How well do first-principles methods describe CaO (Pm-3m)?

Bulk modulus
- calculated, AFQMC: 120 GPa
- lab: 130 GPa (B2, 298 K, high-pressure phase, extrapolated to zero pressure, X-ray compression)